{"compound": "MoPO4", "space_group": "Cmcm", "method": "r2SCAN+U", "calculated E_g (direct) [eV]": 3.81}